Calculated properties

Calculations on the Lu2Pt (010) surface [Pnma] (d_slab = 9.2 Å) with CHGNet 0.3.0 (machine-learned potential) yield a surface formation energy of 0.69 J/m^2. Calculations on the ZrCu2Sn (10-10) surface [P63/mmc] (d_slab = 7.4 Å) with HSE (remark: doubtful: it includes the strain energy of another functional's geometry) yield a surface formation energy of 1.77 J/m^2. Calculations on the (010) surface of Mg3S2Se [Immm] (5.3 Å film) with GGA-PBEsol yield a surface formation energy of 0.40 J/m^2. With HSE, we obtain for the LaZnSi (110) surface [I41md] (d_slab = 7.5 Å) (remark: doubtful: it includes the strain energy of another functional's geometry) a surface formation energy of 1.17 J/m^2. With r²SCAN, we obtain for the SrMgSn (001) surface [Pnma] (d_slab = 8.7 Å) a surface formation energy of 0.72 J/m^2. Calculations on the Pt8Al (100) surface [I4/mmm] (d_slab = 12.4 Å) with GGA-PBEsol yield a surface formation energy of 2.44 J/m^2. Calculations on the HfTi4C5 (110) surface [C2/m] (d_slab = 8.8 Å) with rev-vdW-DF2 (remark: doubtful: it includes the strain energy of another functional's geometry) yield a surface formation energy of 3.86 J/m^2. Calculations on the (101) surface of Nb5AlSn2 [I4/mcm] (4.6 Å film) with PET-OMat-S (machine-learned potential) yield a surface formation energy of 1.59 J/m^2. Calculations on the Sc4RuAg3 (110) surface [P4/mmm] (d_slab = 4.6 Å) with GGA-PBEsol yield a surface formation energy of 1.36 J/m^2. With vdW-DF-cx, we obtain for the In2V2O7 (110) surface [C2/m] (d_slab = 5.1 Å) (remark: doubtful: it includes the strain energy of another functional's geometry) a surface formation energy of 0.82 J/m^2. With MACE-MPA-0 (machine-learned potential), we obtain for the YIr2O6 (11-20) surface [P-31m] (d_slab = 10.4 Å) (remark: not the ground state) a surface formation energy of 1.26 J/m^2. Calculations on the Y4ZnGa3 (010) surface [Imm2] (d_slab = 6.4 Å) with GGA-PBEsol yield a surface formation energy of 1.38 J/m^2. With HISS, we obtain for the YRh4Ge2 (001) surface [P42/mnm] (d_slab = 5.8 Å) (remark: doubtful: it includes the strain energy of another functional's geometry) a surface formation energy of 2.18 J/m^2. With MEAM (force field), we obtain for the Ni8Cu (110) surface [I4/mmm] (d_slab = 10.4 Å) a surface formation energy of 1.92 J/m^2. With r²SCAN, we obtain for the rubidium copper trichloride (100) surface [I4/mcm] (d_slab = 3.5 Å) a surface formation energy of 0.17 J/m^2. With MEAM (force field), we obtain for the MnFe2Ni3 (110) surface [Amm2] (d_slab = 7.4 Å) a surface formation energy of 2.10 J/m^2. With GGA-PBEsol, we obtain for the PtAuBi2 (11-20) surface [R-3m] (d_slab = 8.0 Å) a surface formation energy of 0.75 J/m^2. With r2SCAN+D3(BJ), we obtain for the rutile-type silica (110) surface (d_slab = 8.9 Å) a surface formation energy of 1.81 J/m^2. When SiO2 (phase not stated) is measured, the mean surface energy is 0.287 J/m². With HSE, we obtain for the BaZrP2 (11-20) surface [R-3m] (d_slab = 3.9 Å) (remark: doubtful: it includes the strain energy of another functional's geometry) a surface formation energy of 0.58 J/m^2. Calculations on the InGaAl3As5 (010) surface [Cm] (d_slab = 4.1 Å) with PET-OMAD-S (machine-learned potential) yield a surface formation energy of 0.60 J/m^2. With r²SCAN, we obtain for the Mg3Y3Zn2Al (10-10) surface [P-62m] (d_slab = 19.7 Å) a surface formation energy of 1.32 J/m^2. With r²SCAN, we obtain for the (100) surface of LaIrAl3 [I4mm] (8.6 Å film) a surface formation energy of 1.37 J/m^2. With HSE12+SOC, we obtain for the Li2NbO3 (010) surface [C2/m] (d_slab = 13.2 Å) (remark: doubtful: it includes the strain energy of another functional's geometry) a surface formation energy of 1.73 J/m^2. Calculations on the SrIrCoO6 (11-20) surface [P312] (d_slab = 10.1 Å) with GGA-PBEsol yield a surface formation energy of 0.97 J/m^2.